Relaxed structures from a DFT study of interstitial O near the interface of Al2O3 on GaN(0001)

They can include metastable forms and reference structures, such as a clean host or a free molecule. Learned potentials proposed many of the starting structures, and made any amorphous part.

A periodic cell (Al52Ga75H4N75O80, charge -2), relaxed in r2SCAN:
286
Lattice="11.4785 0 0 -0.4415 11.47 0 -0.3313 -0.3754 23.6772" pbc="T T T"
N 5.637 3.249 0.03
N 0.818 10.1 0.024
N 8.782 2.463 0.141
N 2.594 4.012 0.079
N 11.016 4.801 0.052
N 7.911 5.504 0.094
N 6.571 0.183 0.249
N 0.376 1.698 0.191
N 4.766 6.291 0.232
N 6.989 8.564 0.171
N 3.929 9.387 0.184
N 1.719 7.083 0.258
N 10.069 7.852 0.31
N 9.186 10.899 0.29
Ga 5.195 1.501 0.674
Ga 2.193 2.214 0.69
Ga 10.526 3.049 0.732
Ga 7.396 3.742 0.693
Ga 2.569 10.65 0.718
Ga 4.36 4.479 0.769
Ga 1.259 5.247 0.759
Ga 9.649 5.996 0.773
Ga 6.593 6.755 0.783
Ga 3.504 7.601 0.832
Ga 0.368 8.37 0.822
Ga 5.693 9.838 0.824
Ga 10.997 11.353 0.784
Ga 8.335 0.744 0.857
Ga 8.71 9.094 0.888
N 5.21 1.446 2.678
N 2.142 2.212 2.671
N 10.537 2.985 2.71
N 7.428 3.734 2.701
N 4.336 4.499 2.74
N 1.26 5.272 2.727
N 9.652 6.021 2.749
N 2.563 10.636 2.699
N 10.981 11.384 2.736
N 8.315 0.697 2.789
N 6.56 6.796 2.751
N 3.459 7.58 2.773
N 0.381 8.342 2.767
N 8.748 9.1 2.817
N 5.671 9.863 2.769
Ga 3.456 0.945 3.339
Ga 0.38 1.709 3.345
Ga 5.669 3.221 3.336
Ga 6.533 0.192 3.369
Ga 8.764 2.493 3.364
Ga 2.573 3.988 3.353
Ga 10.978 4.757 3.375
Ga 7.878 5.508 3.354
Ga 4.788 6.285 3.359
Ga 1.695 7.049 3.386
Ga 10.086 7.807 3.379
Ga 6.98 8.577 3.406
Ga 3.889 9.373 3.37
Ga 0.821 10.122 3.394
Ga 9.208 10.891 3.395
N 6.537 0.182 5.323
N 3.439 0.938 5.305
N 0.366 1.693 5.312
N 8.764 2.47 5.327
N 5.662 3.226 5.303
N 2.555 3.985 5.319
N 10.966 4.75 5.338
N 7.871 5.521 5.315
N 4.777 6.295 5.318
N 1.681 7.043 5.342
N 10.083 7.81 5.338
N 3.883 9.361 5.326
N 0.802 10.107 5.344
N 9.206 10.881 5.347
N 6.985 8.59 5.352
Ga 5.203 1.448 5.946
Ga 7.428 3.739 5.946
Ga 4.33 4.503 5.923
Ga -0.07 -0.083 5.992
Ga 8.31 0.681 5.959
Ga 2.119 2.204 5.971
Ga 10.53 2.964 5.974
Ga 1.243 5.262 5.989
Ga 9.633 6.025 5.963
Ga 6.548 6.796 5.951
Ga 3.449 7.569 5.953
Ga 0.363 8.321 5.986
Ga 8.764 9.091 5.974
Ga 5.651 9.868 5.961
Ga 2.561 10.63 5.975
N -0.066 -0.101 7.949
N 8.307 0.659 7.911
N 5.183 1.446 7.892
N 2.101 2.199 7.933
N 10.531 2.948 7.934
N 7.426 3.736 7.897
N 4.317 4.512 7.868
N 9.623 6.02 7.914
N 6.548 6.81 7.896
N 3.437 7.571 7.904
N 0.36 8.309 7.941
N 8.774 9.083 7.924
N 5.64 9.871 7.906
N 2.543 10.622 7.923
N 1.229 5.258 7.961
Ga 6.522 0.192 8.545
Ga 8.749 2.444 8.533
Ga 5.64 3.236 8.493
Ga 4.776 6.296 8.5
Ga 6.988 8.61 8.525
Ga 3.426 0.928 8.577
Ga 0.353 1.664 8.634
Ga 2.578 3.975 8.551
Ga 10.915 4.743 8.58
Ga 7.856 5.528 8.553
Ga 1.689 7.052 8.585
Ga 10.077 7.787 8.593
Ga 3.872 9.358 8.551
Ga 0.799 10.079 8.617
Ga 9.203 10.867 8.589
N 5.625 3.257 10.412
N 4.781 6.311 10.423
N 6.49 0.23 10.482
N 3.392 0.92 10.523
N 8.741 2.44 10.464
N 2.598 3.968 10.513
N 10.881 4.733 10.546
N 7.824 5.536 10.507
N 10.078 7.754 10.539
N 6.988 8.653 10.454
N 3.854 9.368 10.49
N 9.215 10.862 10.534
N 0.337 1.626 10.626
N 1.708 7.022 10.565
N 0.803 10.015 10.576
Ga 7.395 3.719 11.018
Ga 1.223 5.211 11.019
Ga 5.156 1.507 11.125
Ga 4.373 4.551 11.09
Ga 6.514 6.859 11.084
Ga 3.498 7.582 11.12
Ga 8.765 9.085 11.137
Ga 5.636 9.91 11.079
Ga 8.277 0.658 11.17
Ga 2.116 2.203 11.209
Ga 10.465 2.922 11.155
Ga 2.535 10.611 11.212
Ga 9.549 6.019 11.274
Ga 0.348 8.233 11.261
Ga -0.515 11.258 11.308
H 8.282 0.585 12.697
O 7.286 3.384 12.818
O 1.066 5.035 12.845
O 6.546 7.343 12.848
O 4.809 1.879 12.886
O 3.887 7.509 12.919
O 5.343 9.991 12.887
O 1.776 2.444 13.036
O 4.722 4.758 12.95
O 9.014 8.889 12.955
O 10.346 3.014 13.077
O 9.088 6.115 13.103
O 0.249 7.861 13.148
O -0.271 10.69 13.098
O 2.528 10.848 13.085
Al 5.554 3.261 13.715
Al 8.067 7.57 13.749
Al 0.445 3.612 13.811
Al 8.642 2.911 13.895
Al 5.319 8.376 13.887
Al 4.148 10.894 13.914
Al 4.046 6.091 13.967
Al 0.831 6.39 13.956
Al 10.522 9.178 14.078
Al 1.085 11.131 14.342
Al 2.726 2.349 14.539
O 8.602 1.308 14.693
O 2.419 6.198 14.772
O -0.279 5.223 14.856
Al 9.378 5.726 14.881
O 6.94 8.625 14.874
O 4.2 9.433 14.947
O 5.467 0.486 15.006
O 4.06 3.444 14.975
O 6.694 2.958 15.105
O 9.776 7.646 15.063
O 2.964 0.719 15.232
O 0.352 0.776 15.22
O 8.974 4.021 15.177
O 5.076 6.848 15.154
O 9.415 10.279 15.198
O 7.587 6.043 15.348
O 0.702 9.623 15.256
Al 10.076 0.54 15.393
O 1.295 3.127 15.359
Al 6.976 1.18 15.564
Al 7.916 9.692 15.902
Al 7.394 4.286 16.182
Al 6.596 7.244 16.354
Al 4.437 0.865 16.508
Al 2.393 6.527 16.519
O 7.228 11.148 16.539
Al 4.063 9.21 16.643
Al 0.519 2.018 16.665
Al 4.17 3.891 16.687
Al -0.216 5.14 16.694
O 10.195 1.598 16.806
O 9.673 5.906 16.937
O 0.697 6.592 16.864
Al 9.715 7.696 16.917
O 2.595 8.244 16.865
Al 0.996 9.139 16.924
O 8.109 8.389 17.038
O 5.785 4.321 17.128
O 6.092 1.467 17.17
O 5.38 8.282 17.323
O 3.71 2.326 17.368
O 3.143 5.198 17.39
O -0.006 3.64 17.54
O 10.803 8.953 17.491
O 3.931 10.789 17.45
O 8.366 3.94 17.73
O 6.917 6.308 17.922
Al 7.099 0.416 18.061
Al 9.437 2.591 18.067
O 1.287 1.419 18.164
Al 8.53 5.727 18.545
O 1.588 9.907 18.506
O 8.433 1.237 18.764
Al 6.003 4.835 18.878
Al 5.208 7.659 18.963
Al 3.546 2.41 19.146
O 9.687 7.2 19.062
Al 1.496 0.024 19.224
Al 10.233 9.301 19.168
Al 4.061 10.637 19.333
O 5.871 10.857 19.251
Al 0.403 3.363 19.374
O 2.243 3.663 19.41
Al 2.943 5.356 19.387
O 4.638 6.037 19.359
O 1.699 6.674 19.43
O 3.796 8.793 19.425
O 8.644 10.162 19.375
O -0.659 11.02 19.381
O 10.487 2.245 19.491
O 3.4 0.641 19.597
O 4.997 3.387 19.646
Al 1.982 8.454 19.645
Al 9.832 0.543 19.662
O 10.962 4.887 19.737
O 7.515 5.053 19.897
Al -0.185 6.642 19.853
Al 7.071 9.777 19.918
O 6.494 8.174 20.003
O 0.132 8.517 20.082
O 1.607 -0.256 21.148
O 3.048 5.177 21.332
O 3.992 10.628 21.314
O 9.342 0.647 21.42
O 6.772 2.067 21.411
O 0.617 3.388 21.383
O 3.532 2.32 21.483
Al 5.348 3.031 21.512
O 2.06 8.661 21.47
Al 3.21 0.477 21.65
O 10.849 6.386 21.624
O 9.011 3.841 21.651
Al 10.698 4.508 21.688
O 5.803 4.797 21.741
Al 7.616 5.101 21.702
O 10.025 9.272 21.734
Al 0.49 9.597 21.733
O 7.234 9.807 21.688
O 8.032 6.925 21.76
O 4.849 7.642 21.796
Al 8.398 2.153 21.921
Al 2.297 3.63 21.852
Al 6.648 8.081 21.894
Al 4.484 5.911 22.044
Al 3.691 9.005 21.99
Al 8.783 10.499 22.143
Al 9.642 7.532 22.155
H 0.041 1.327 22.845
H 6.283 -0.214 22.905
H 1.377 6.741 22.915
N 3.129 0.539 23.635

A periodic cell (Al52Ga75H4N75O80), relaxed in r2SCAN:
286
Lattice="11.4785 0 0 -0.4415 11.47 0 -0.3313 -0.3754 23.6772" pbc="T T T"
N 3.447 0.906 0.003
N 5.601 3.254 -0.001
N 8.744 2.471 0.12
N 2.531 4.017 0.098
N 10.963 4.807 0.122
N 7.86 5.489 0.063
N 10.052 7.879 0.116
N 6.955 8.574 0.136
N 0.826 10.141 0.104
N 6.55 0.185 0.233
N 0.345 1.714 0.204
N 4.749 6.278 0.182
N 1.684 7.081 0.236
N 3.904 9.38 0.187
N 9.175 10.915 0.283
Ga 5.178 1.502 0.698
Ga 2.169 2.207 0.72
Ga 7.362 3.744 0.702
Ga 9.585 6.066 0.741
Ga 10.475 3.034 0.774
Ga 4.321 4.481 0.766
Ga 1.229 5.263 0.802
Ga 6.562 6.766 0.767
Ga 3.48 7.59 0.819
Ga 0.318 8.374 0.782
Ga 8.703 9.087 0.823
Ga 5.673 9.84 0.822
Ga 2.576 10.652 0.785
Ga 10.973 11.371 0.829
Ga 8.31 0.743 0.852
N 5.191 1.455 2.682
N 2.116 2.215 2.688
N 10.503 2.99 2.726
N 7.4 3.739 2.695
N 4.309 4.502 2.727
N 1.23 5.279 2.742
N 9.617 6.046 2.712
N 6.531 6.802 2.729
N 0.345 8.344 2.734
N 2.552 10.638 2.737
N 8.29 0.703 2.78
N 3.436 7.578 2.756
N 8.73 9.1 2.766
N 5.651 9.869 2.761
N 10.955 11.395 2.761
Ga 5.644 3.229 3.347
Ga 7.851 5.518 3.345
Ga 6.512 0.195 3.374
Ga 3.438 0.953 3.361
Ga 0.354 1.718 3.37
Ga 8.73 2.494 3.378
Ga 2.548 3.993 3.366
Ga 10.936 4.775 3.371
Ga 4.764 6.288 3.357
Ga 1.666 7.064 3.381
Ga 10.058 7.821 3.377
Ga 6.967 8.582 3.389
Ga 3.878 9.366 3.381
Ga 0.796 10.118 3.394
Ga 9.177 10.888 3.39
N 6.516 0.188 5.324
N 3.423 0.945 5.318
N 0.344 1.703 5.326
N 8.737 2.475 5.335
N 5.64 3.231 5.306
N 2.536 3.992 5.325
N 10.936 4.76 5.33
N 7.849 5.525 5.305
N 4.756 6.298 5.313
N 1.658 7.052 5.332
N 10.058 7.816 5.331
N 6.966 8.597 5.338
N 3.868 9.362 5.331
N 0.781 10.11 5.341
N 9.178 10.885 5.342
Ga 4.312 4.507 5.929
Ga 6.529 6.804 5.943
Ga 3.426 7.572 5.949
Ga 11.385 -0.08 5.985
Ga 8.285 0.685 5.968
Ga 5.187 1.453 5.958
Ga 2.101 2.209 5.979
Ga 10.504 2.975 5.978
Ga 7.404 3.747 5.953
Ga 1.217 5.27 5.98
Ga 9.606 6.033 5.961
Ga 0.339 8.327 5.982
Ga 8.741 9.097 5.972
Ga 5.635 9.876 5.963
Ga 2.541 10.633 5.974
N -0.086 -0.097 7.943
N 8.281 0.671 7.925
N 5.171 1.451 7.906
N 2.09 2.2 7.941
N 10.51 2.957 7.94
N 7.404 3.742 7.907
N 4.308 4.512 7.875
N 9.599 6.024 7.915
N 6.533 6.819 7.892
N 3.415 7.574 7.899
N 0.338 8.312 7.936
N 8.754 9.092 7.924
N 5.624 9.887 7.914
N 2.526 10.628 7.924
N 1.207 5.263 7.954
Ga 8.729 2.455 8.542
Ga 5.625 3.233 8.514
Ga 2.562 3.984 8.537
Ga 4.759 6.304 8.485
Ga 6.967 8.62 8.519
Ga 3.856 9.361 8.542
Ga 6.501 0.204 8.576
Ga 3.418 0.929 8.581
Ga 0.337 1.668 8.618
Ga 10.898 4.753 8.577
Ga 7.832 5.532 8.554
Ga 1.667 7.056 8.574
Ga 10.056 7.791 8.58
Ga 0.78 10.083 8.605
Ga 9.184 10.881 8.578
N 5.616 3.247 10.447
N 4.764 6.323 10.407
N 6.467 0.254 10.535
N 3.39 0.916 10.539
N 8.731 2.454 10.482
N 2.589 3.976 10.497
N 7.797 5.534 10.519
N 10.056 7.755 10.535
N 6.97 8.669 10.453
N 3.841 9.366 10.483
N 9.2 10.885 10.527
N 0.328 1.628 10.613
N 10.866 4.746 10.558
N 1.682 7.025 10.56
N 0.787 10.014 10.568
Ga 7.381 3.719 11.049
Ga 1.215 5.213 11.009
Ga 10.47 2.927 11.137
Ga 4.363 4.562 11.067
Ga 6.49 6.87 11.067
Ga 3.472 7.58 11.095
Ga 8.756 9.107 11.089
Ga 5.612 9.921 11.086
Ga 8.271 0.672 11.184
Ga 5.114 1.525 11.198
Ga 2.107 2.205 11.166
Ga 0.326 8.234 11.248
Ga 2.524 10.599 11.199
Ga 9.521 6.024 11.262
Ga -0.525 11.262 11.289
H 8.327 0.635 12.721
O 1.121 5.01 12.85
O 6.536 7.388 12.833
O 7.312 3.349 12.874
O 4.778 4.798 12.901
O 3.826 7.482 12.905
O 9.04 8.948 12.919
O 5.279 9.986 12.898
O 4.694 1.989 12.988
O 1.846 2.418 13.002
O 10.416 2.995 13.079
O 9.007 6.139 13.118
O -0.271 10.671 13.082
O 2.527 10.802 13.079
O 0.207 7.837 13.158
Al 5.611 3.338 13.746
Al 8.088 7.668 13.655
Al 0.561 3.535 13.776
Al 5.239 8.371 13.817
Al 8.745 2.885 13.87
Al 3.99 6.038 13.942
Al 0.836 6.368 13.936
Al 4.113 10.89 13.986
Al 10.539 9.177 14.056
Al 1.113 11.097 14.282
Al 2.952 2.356 14.418
O 8.68 1.337 14.773
O 2.393 6.205 14.812
O -0.293 5.266 14.854
Al 9.338 5.735 14.872
O 6.938 8.617 14.865
O 5.572 0.448 15.005
O 4.129 3.648 14.971
O 4.197 9.401 14.997
O 0.427 0.768 15.13
O 5.061 6.844 15.06
O 9.64 7.617 15.092
O 3.105 0.697 15.17
O 6.645 2.966 15.226
O 8.974 4.025 15.151
O 9.423 10.215 15.205
O 1.431 3.096 15.319
O 0.671 9.612 15.257
Al 10.156 0.464 15.367
Al 7.044 1.166 15.612
O 7.524 5.951 15.621
Al 7.933 9.644 15.95
Al 6.467 7.306 16.125
Al 7.46 4.222 16.254
Al 4.542 0.819 16.506
Al 0.672 1.942 16.589
Al 2.381 6.476 16.569
O 7.289 11.113 16.575
Al 4.354 3.968 16.703
Al -0.203 5.053 16.652
Al 4.02 9.144 16.69
O 10.383 1.325 16.871
O 2.522 8.212 16.894
Al 0.916 9.131 16.936
O 9.699 5.836 16.992
O 0.726 6.433 17.049
Al 9.58 7.622 16.952
O 7.942 8.272 17.101
O 6.164 1.413 17.226
O 3.843 2.361 17.237
O 5.939 4.528 17.346
O -0.048 3.489 17.43
O 3.257 5.207 17.419
O 5.29 8.037 17.35
O 10.692 8.886 17.498
O 3.987 10.745 17.473
O 8.518 3.77 17.702
Al 9.633 2.448 17.964
Al 7.204 0.377 18.12
O 1.552 1.406 18.102
O 1.542 9.909 18.475
Al 9.032 5.192 18.695
O 8.484 1.318 18.771
Al 3.314 2.311 18.92
O 9.61 7.001 18.996
Al 5.047 7.681 19.073
Al 1.571 0.02 19.235
Al 5.899 4.62 19.174
Al 10.281 9.426 19.21
O 8.664 10.354 19.22
O 2.154 3.661 19.317
O 10.772 4.923 19.34
O 5.952 10.773 19.267
Al 0.355 3.441 19.359
Al 2.999 5.274 19.39
O 4.689 6.001 19.423
O 3.734 8.832 19.436
Al 4.139 10.665 19.377
O -0.589 11.092 19.404
O 10.595 2.215 19.481
O 1.796 6.607 19.506
O 3.434 0.62 19.601
O 4.792 3.285 19.648
Al 1.934 8.453 19.638
Al 9.847 0.565 19.668
O 7.539 5.12 19.708
Al -0.049 6.575 19.768
Al 7.216 9.643 19.809
O 9.205 8.037 19.929
O 6.461 8.109 19.941
O 0.142 8.373 19.893
O 1.626 -0.188 21.184
O 0.556 3.635 21.3
O 3.076 5.102 21.314
O 4.007 10.637 21.343
O 9.331 0.683 21.415
O 6.723 2.102 21.358
O 10.779 6.282 21.466
O 1.994 8.73 21.464
O 3.435 2.303 21.583
Al 5.236 2.958 21.574
O 8.978 3.857 21.583
O 5.796 4.762 21.558
O 7.409 9.686 21.587
Al 3.219 0.49 21.711
Al 7.586 5.101 21.689
O 4.802 7.646 21.742
O 10.189 9.433 21.707
O 7.947 6.853 21.778
Al 8.342 2.148 21.908
Al 2.244 3.639 21.894
Al 10.622 4.519 21.926
Al 9.602 7.585 21.867
Al 6.627 8.062 21.871
Al 0.531 9.741 21.883
Al 4.482 5.898 22.002
Al 3.648 9.017 22.007
Al 8.841 10.537 22.145
H 6.241 -0.205 22.888
H -0.005 1.315 22.86
H 1.353 6.718 22.893

A periodic cell (Al52Ga75H4N75O80), relaxed in r2SCAN:
286
Lattice="11.4785 0 0 -0.4415 11.47 0 -0.3313 -0.3754 23.6772" pbc="T T T"
N 0.794 10.097 0.042
N 2.533 4.014 0.073
N 7.867 5.499 0.124
N 6.537 0.18 0.245
N 0.335 1.697 0.201
N 8.736 2.448 0.155
N 10.975 4.796 0.178
N 4.755 6.269 0.184
N 6.954 8.565 0.172
N 3.902 9.375 0.193
N 1.688 7.07 0.259
N 10.045 7.833 0.304
N 9.158 10.896 0.3
Ga 5.159 1.498 0.669
Ga 2.159 2.206 0.703
Ga 7.351 3.723 0.721
Ga 2.544 10.639 0.746
Ga 10.475 3.012 0.796
Ga 4.317 4.471 0.757
Ga 1.248 5.25 0.825
Ga 6.548 6.77 0.807
Ga 3.484 7.583 0.824
Ga 0.344 8.366 0.838
Ga 5.661 9.84 0.84
Ga 10.968 11.344 0.809
Ga 8.297 0.724 0.878
Ga 9.6 6.014 0.851
Ga 8.683 9.09 0.896
N 5.184 1.45 2.665
N 2.111 2.21 2.675
N 10.501 2.976 2.742
N 7.395 3.731 2.704
N 4.308 4.495 2.721
N 2.539 10.629 2.711
N 10.953 11.38 2.749
N 8.285 0.692 2.799
N 1.235 5.269 2.762
N 9.615 6.021 2.786
N 6.529 6.794 2.756
N 3.437 7.569 2.761
N 0.354 8.335 2.774
N 8.722 9.094 2.818
N 5.645 9.862 2.774
Ga 3.431 0.943 3.344
Ga 5.635 3.218 3.347
Ga 6.502 0.192 3.378
Ga 0.355 1.701 3.369
Ga 8.727 2.485 3.39
Ga 2.552 3.979 3.372
Ga 10.948 4.752 3.404
Ga 7.839 5.503 3.382
Ga 4.758 6.277 3.37
Ga 1.674 7.052 3.404
Ga 10.06 7.812 3.408
Ga 6.954 8.578 3.42
Ga 3.866 9.364 3.378
Ga 0.796 10.117 3.406
Ga 9.179 10.886 3.411
N 6.512 0.184 5.325
N 3.42 0.937 5.303
N 0.344 1.692 5.324
N 8.736 2.47 5.342
N 5.639 3.225 5.304
N 2.538 3.983 5.328
N 7.844 5.517 5.329
N 4.755 6.291 5.32
N 1.66 7.044 5.348
N 3.863 9.357 5.327
N 0.779 10.105 5.348
N 10.941 4.75 5.352
N 10.059 7.81 5.353
N 6.962 8.59 5.359
N 9.18 10.881 5.355
Ga 4.312 4.5 5.934
Ga 11.386 -0.086 5.995
Ga 8.283 0.68 5.972
Ga 5.181 1.448 5.954
Ga 2.1 2.2 5.977
Ga 10.505 2.963 5.986
Ga 7.401 3.737 5.965
Ga 1.222 5.262 5.994
Ga 9.608 6.024 5.976
Ga 6.526 6.798 5.961
Ga 3.428 7.568 5.957
Ga 0.341 8.322 5.995
Ga 8.741 9.093 5.987
Ga 5.629 9.872 5.967
Ga 2.539 10.629 5.974
N -0.084 -0.102 7.946
N 8.284 0.666 7.923
N 5.168 1.448 7.897
N 2.088 2.196 7.935
N 10.511 2.951 7.941
N 7.406 3.737 7.914
N 4.31 4.511 7.874
N 9.6 6.018 7.923
N 6.535 6.815 7.902
N 3.421 7.572 7.902
N 0.34 8.309 7.945
N 8.757 9.089 7.933
N 5.626 9.883 7.912
N 2.523 10.623 7.919
N 1.21 5.259 7.961
Ga 8.732 2.448 8.546
Ga 5.625 3.229 8.51
Ga 2.566 3.978 8.535
Ga 4.763 6.301 8.492
Ga 6.969 8.617 8.525
Ga 3.857 9.362 8.538
Ga 6.503 0.204 8.564
Ga 3.416 0.924 8.573
Ga 0.335 1.663 8.62
Ga 10.898 4.746 8.582
Ga 7.836 5.529 8.565
Ga 1.672 7.054 8.578
Ga 10.058 7.786 8.59
Ga 0.78 10.08 8.612
Ga 9.186 10.878 8.586
N 5.617 3.246 10.438
N 4.774 6.322 10.412
N 6.472 0.258 10.512
N 3.387 0.912 10.523
N 8.735 2.448 10.48
N 2.596 3.973 10.491
N 7.805 5.533 10.526
N 10.058 7.75 10.539
N 6.975 8.669 10.456
N 3.846 9.375 10.472
N 9.205 10.885 10.531
N 0.324 1.625 10.604
N 10.869 4.741 10.555
N 1.694 7.025 10.559
N 0.786 10.014 10.572
Ga 7.385 3.715 11.037
Ga 1.22 5.21 10.997
Ga 2.103 2.201 11.147
Ga 10.47 2.924 11.144
Ga 4.369 4.559 11.062
Ga 6.502 6.871 11.079
Ga 3.484 7.592 11.082
Ga 8.763 9.108 11.096
Ga 5.618 9.929 11.069
Ga 8.269 0.669 11.186
Ga 5.116 1.517 11.169
Ga 0.33 8.231 11.248
Ga 2.524 10.599 11.196
Ga 9.53 6.019 11.278
Ga -0.521 11.265 11.302
H 8.301 0.605 12.718
O 7.307 3.337 12.85
O 1.118 5.009 12.827
O 6.578 7.391 12.843
O 4.804 4.801 12.899
O 3.896 7.539 12.88
O 9.066 8.963 12.922
O 5.312 10.031 12.879
O 4.689 1.965 12.953
O 1.815 2.404 12.971
O 10.406 2.998 13.081
O 9.041 6.134 13.136
O 0.219 7.833 13.141
O -0.26 10.701 13.099
O 2.535 10.797 13.069
Al 5.607 3.313 13.726
Al 8.139 7.671 13.669
Al 0.549 3.557 13.772
Al 5.298 8.426 13.808
Al 8.727 2.907 13.88
Al 4.064 6.096 13.89
Al 0.857 6.371 13.916
Al 4.124 10.929 13.96
Al 10.562 9.187 14.074
Al 1.129 11.079 14.309
Al 2.931 2.317 14.361
O 8.684 1.336 14.75
O 2.458 6.2 14.72
O -0.245 5.241 14.842
O 6.961 8.646 14.846
O 4.119 3.56 14.926
Al 9.374 5.746 14.914
O 5.575 0.487 14.988
O 4.26 9.451 14.981
O 3.122 0.675 15.14
O 5.075 6.884 15.076
O 9.644 7.647 15.088
O 0.469 0.734 15.226
O 6.677 2.973 15.179
O 8.963 4.047 15.153
O 0.705 9.55 15.213
O 9.445 10.269 15.215
O 1.45 3.08 15.278
Al 10.184 0.521 15.378
Al 7.052 1.189 15.575
O 7.537 5.976 15.657
Al 7.959 9.671 15.925
Al 6.508 7.349 16.132
Al 7.431 4.245 16.242
Al 2.478 6.554 16.448
Al 4.533 0.855 16.478
Al 0.682 2.028 16.609
Al 4.212 3.945 16.633
Al -0.077 5.186 16.646
O 7.254 11.114 16.561
Al 4.11 9.204 16.673
O 10.355 1.557 16.801
O 0.761 6.724 16.774
O 9.777 5.869 16.922
O 2.664 8.243 16.85
Al 0.956 8.946 16.862
Al 9.602 7.655 17.006
O 7.964 8.311 17.072
O 6.162 1.478 17.19
O 3.782 2.349 17.245
O 5.798 4.492 17.213
O 0.169 3.653 17.448
O 3.127 5.199 17.362
O 5.357 8.094 17.366
O 10.731 8.95 17.425
O 4.01 10.792 17.472
O 8.486 3.852 17.725
Al 9.493 2.466 18.006
Al 7.128 0.384 18.07
O 1.521 1.43 18.142
O 1.532 9.831 18.446
Al 9.116 5.407 18.618
O 8.49 1.186 18.747
Al 3.249 2.307 18.93
Al 5.729 4.678 18.993
O 7.219 5.724 19.034
O 9.701 7.252 18.987
Al 5.071 7.71 19.073
Al 10.262 9.337 19.107
Al 1.533 -0.033 19.18
Al 0.321 3.509 19.333
O 10.79 5.021 19.338
O 4.556 6.047 19.344
O 5.905 10.846 19.279
O -0.637 11.06 19.292
O 2.148 3.692 19.375
Al 2.868 5.355 19.373
O 1.639 6.68 19.435
O 3.742 8.844 19.437
O 8.68 10.148 19.399
Al 4.098 10.675 19.376
O 10.541 2.263 19.451
O 3.389 0.607 19.601
O 4.808 3.289 19.631
Al 1.934 8.477 19.649
Al 9.868 0.543 19.687
Al -0.216 6.699 19.829
Al 7.103 9.743 19.911
O 8.037 4.941 20.037
O 6.457 8.169 19.989
O 0.094 8.536 20.096
O 1.579 -0.28 21.131
O 0.537 3.647 21.304
O 3.049 5.162 21.304
O 3.977 10.637 21.339
O 9.345 0.651 21.427
O 6.749 2.102 21.354
O 3.427 2.305 21.546
Al 5.261 2.974 21.508
O 5.844 4.822 21.51
O 2.031 8.652 21.475
O 10.749 6.304 21.555
Al 3.162 0.474 21.674
O 9.008 3.818 21.74
O 7.234 9.795 21.68
O 7.984 6.932 21.774
O 4.812 7.646 21.758
O 10.017 9.262 21.77
Al 0.468 9.598 21.77
Al 8.352 2.124 21.948
Al 2.243 3.655 21.851
Al 7.628 5.121 21.861
Al 6.611 8.096 21.908
Al 10.635 4.514 21.983
Al 4.487 5.903 22.001
Al 3.654 9.013 22.014
Al 9.608 7.527 22.155
Al 8.773 10.492 22.158
H 6.251 -0.231 22.901
H -0.025 1.302 22.857
H 1.358 6.716 22.916
N 3.089 0.524 23.65
N 5.271 2.882 23.652
